DFT results

Q: What does HSE give for Ra5Ga6O14 (Cmc21)?
A: The volume is 17.1 A^3/atom.

Task: estimate the r²SCAN result for SrAg8In4 (I4/mmm).
Answer: volume 20.9 A^3/atom

Q: What does r²SCAN give for Ca2Ni6P3 (P-62m)?
A: The volume is 14.0 A^3/atom.

Q: What does r²SCAN give for MgGa2O4 (P21/c)?
A: The volume is 12.5 A^3/atom.

Task: estimate the r²SCAN result for InAl8 (I4/mmm).
Answer: volume 17.0 A^3/atom

Q: What does r²SCAN give for Sr7Pa4TiF44 (P1)?
A: The volume is 16.2 A^3/atom.

Task: estimate the r2SCAN+rVV10 result for K2Si (R-3m).
Answer: volume 37.3 A^3/atom

Q: What does r²SCAN give for CrB-type ThIr?
A: The volume is 23.4 A^3/atom.

Task: estimate the r²SCAN result for HeMg6Nb2Rh8 (Fmmm) (no spin).
Answer: volume 14.7 A^3/atom

Task: estimate the r²SCAN result for ScHfSb (P4/nmm).
Answer: volume 22.8 A^3/atom

Q: What does r2SCAN+rVV10 give for CaAl2S4 (P-3m1)?
A: The volume is 22.1 A^3/atom.

Q: What does r²SCAN give for Ga2IrO6 (Pnnm)?
A: The volume is 10.7 A^3/atom.